Computed values

Formula; Case; Theory; Remark; Result
amorphous Ga-Zn oxide (Ga:Zn = 1:5); "Zn atom (bonded to 4 O; 3.06 Å from the defect) at interstitial H (charge +1; as a hydroxyl; nearest metals Zn at 2.4 Å, Zn at 2.6 Å, Zn at 3.1 Å, Ga at 3.1 Å and Zn at 3.1 Å)"; r²SCAN; "not checked against measurements; a learned potential made the glass; without the cell's charged background, about 0.2 eV higher per unit of positive charge; with the core hole its sign may differ"; "Zn 1s binding energy shift without final-state effects, relative to the Zn average in the defect-free film 0.00 eV; defect-induced initial-state shift in the Zn 1s binding energy of the same atom 0.12 eV"
amorphous oxide with a metal composition of In:Ga:Zn = 1:4:1; "Zn atom (neighbours O at 1.99, 2.04, 2.04, 2.07 and 2.08 Å; nearest metal Ga at 2.94 Å), no defects, quench #5"; r²SCAN; "not checked against measurements; a learned potential made the glass"; Zn 1s binding energy shift without final-state effects, relative to the Zn average in the defect-free film -0.64 eV
amorphous In-Ga-Zn oxide (In:Ga:Zn = 1:1:4); "Zn atom (with a share of the trapped electrons; neighbours O at 2.00, 2.01 and 2.03 Å; nearest metal Zn at 2.61 Å; 1.9 Å from the defect) at an O vacancy (charge 0; the missing O was bonded to 4 Zn; nearest metals Zn at 1.6 Å, Zn at 1.9 Å, Zn at 1.9 Å, Zn at 3.0 Å and In at 3.6 Å)"; r²SCAN; "not checked against measurements; a learned potential made the glass; with the core hole its sign may differ"; "Zn 1s binding energy shift without final-state effects, relative to the Zn average in the defect-free film 0.63 eV; defect-induced initial-state shift in the Zn 1s binding energy of the same atom 0.37 eV"
amorphous In-Ga-Zn oxide (In:Ga:Zn = 1:3:6); "Zn atom (bonded to 3 O; 3.34 Å from the defect) at an O vacancy with one H 2.9 Å away (charge -1; as H on metal; the missing O was bonded to 1 Ga and 2 Zn; the metals nearest to the vacant site are Ga at 1.5 Å, Zn at 1.7 Å, Zn at 1.8 Å, Zn at 2.7 Å and Ga at 3.3 Å)"; r²SCAN; "not checked against measurements; a learned potential made the glass; metals trap two of the electrons, and in HSE06 such forms are almost never as stable as charge +1; without the cell's charged background, about 0.2 eV higher per unit of positive charge; with the core hole its sign may differ"; "Zn 1s binding energy shift without final-state effects, relative to the Zn average in the defect-free film 0.60 eV; defect-induced initial-state shift in the Zn 1s binding energy of the same atom -0.06 eV"
amorphous In-Zn oxide (In:Zn = 1:3); "Zn atom (bonded to 3 O; 1.15 Å from the defect) at an O vacancy (charge 0; the missing O was bonded to 4 Zn; nearest metals Zn at 1.2 Å, Zn at 1.5 Å, Zn at 2.6 Å, Zn at 3.0 Å and Zn at 3.0 Å)"; r²SCAN; "not checked against measurements; a learned potential made the glass; it may ionize in a larger cell; includes a lasting rearrangement of the glass; with the core hole its sign may differ"; "Zn 1s binding energy shift without final-state effects, relative to the Zn average in the defect-free film 0.77 eV; defect-induced initial-state shift in the Zn 1s binding energy of the same atom -0.05 eV"
amorphous gallium-zinc oxide (1:2 Ga:Zn); "Zn atom (bonded to 4 O; 2.72 Å from the defect) at an O vacancy (charge 0; the missing O was bonded to 1 Ga and 3 Zn; nearest metals Zn at 1.4 Å, Ga at 1.7 Å, Zn at 2.5 Å, Zn at 2.7 Å and Zn at 2.8 Å)"; r²SCAN; "not checked against measurements; a learned potential made the glass; with the core hole its sign may differ"; "Zn 1s binding energy shift without final-state effects, relative to the Zn average in the defect-free film 0.38 eV; defect-induced initial-state shift in the Zn 1s binding energy of the same atom 0.49 eV"
amorphous indium-zinc oxide (1:2 In:Zn); "Zn atom (bonded to 4 O; 3.85 Å from the defect) at an O vacancy holding one H (charge +1; as H on metal; the missing O was bonded to 1 In and 3 Zn; nearest metals Zn at 1.7 Å, In at 1.9 Å, Zn at 2.2 Å, Zn at 2.7 Å and In at 3.3 Å)"; r²SCAN; "not checked against measurements; a learned potential made the glass; without the cell's charged background, about 0.2 eV higher per unit of positive charge; with the core hole its sign may differ"; "Zn 1s binding energy shift without final-state effects, relative to the Zn average in the defect-free film -0.20 eV; defect-induced initial-state shift in the Zn 1s binding energy of the same atom 0.08 eV"
amorphous In-Zn oxide (In:Zn = 2:1); "Zn atom (bonded to 4 O; to 5 O without the defect; 2.41 Å from the defect) at an O vacancy holding two H (charge +2; as one H on metal and a hydroxyl; the missing O was bonded to 3 In and 1 Zn; nearest metals In at 2.1 Å, In at 2.1 Å, In at 2.6 Å, Zn at 2.9 Å and In at 3.2 Å)"; r²SCAN; "not checked against measurements; a learned potential made the glass; without the cell's charged background, about 0.2 eV higher per unit of positive charge; with the core hole its sign may differ"; "Zn 1s binding energy shift without final-state effects, relative to the Zn average in the defect-free film 0.16 eV; defect-induced initial-state shift in the Zn 1s binding energy of the same atom 0.41 eV"
amorphous oxide with a metal composition of In:Ga:Zn = 2:1:2; "Zn atom (bonded to 4 O; 3.80 Å from the defect) at an O vacancy with one H 2.2 Å away (charge -1; as H on metal; the missing O was bonded to 1 In and 3 Zn; the metals nearest to the vacant site are Zn at 1.5 Å, In at 1.9 Å, Zn at 2.4 Å, Zn at 2.5 Å and Zn at 3.7 Å)"; r²SCAN; "not checked against measurements; a learned potential made the glass; metals trap two of the electrons, and in HSE06 such forms are almost never as stable as charge +1; without the cell's charged background, about 0.2 eV higher per unit of positive charge; with the core hole its sign may differ"; "Zn 1s binding energy shift without final-state effects, relative to the Zn average in the defect-free film 0.06 eV; defect-induced initial-state shift in the Zn 1s binding energy of the same atom -0.01 eV"
amorphous gallium-zinc oxide (1:1 Ga:Zn); "Zn atom (with a share of the trapped electrons; neighbours O at 1.94, 1.94 and 2.03 Å; nearest metal Ga at 2.36 Å; 5.75 Å from the defect) at interstitial H (charge -1; as a hydroxyl; nearest metals Ga at 2.4 Å, Zn at 2.5 Å, Zn at 2.5 Å, Ga at 2.8 Å and Ga at 3.0 Å)"; r²SCAN; "not checked against measurements; a learned potential made the glass; metals trap two of the electrons; without the cell's charged background, about 0.2 eV higher per unit of positive charge; with the core hole its sign may differ"; "Zn 1s binding energy shift without final-state effects, relative to the Zn average in the defect-free film 0.00 eV; defect-induced initial-state shift in the Zn 1s binding energy of the same atom 0.19 eV"
amorphous oxide with a metal composition of In:Ga:Zn = 1:1:2; "Zn atom (bonded to 4 O; 2.92 Å from the defect) at interstitial H (charge +1; as a hydroxyl; nearest metals In at 2.7 Å, In at 2.8 Å, Zn at 2.9 Å, Zn at 2.9 Å and Ga at 3.1 Å)"; r²SCAN; "not checked against measurements; a learned potential made the glass; without the cell's charged background, about 0.2 eV higher per unit of positive charge; with the core hole its sign may differ"; "Zn 1s binding energy shift without final-state effects, relative to the Zn average in the defect-free film 0.07 eV; defect-induced initial-state shift in the Zn 1s binding energy of the same atom 0.08 eV"